DFT results

At the TASK level, the Pt(Li) defect in Na2Li2RuO4 [C2/m] (1 out of 6) (remark: not the ground state) shows a total spin magnetic moment of the cell of 7 μB and a largest on-site spin moment of 1.675 μB.
According to HSEsol+SOC, the (0001) surface of TaSn2 [P6422] (14.8 Å film) (remark: doubtful: it includes the strain energy of another functional's geometry) has a specific surface energy of 1.49 J m⁻².
According to r2SCAN meta-GGA, the neutral V(Tl) defect in TlCuHfSe3 [Cmcm] (36-atom supercell, referenced to the pure elements) has an energy of formation of 1.03 eV.
According to mBEEF, CrFe4Al6 [Immm] has a N(E) within ~0.4 eV of E_F of 0.499 states/eV per atom, an electron spin polarization in an energy window around E_F of -26.86 % and a largest on-site spin moment of 3.243 μB.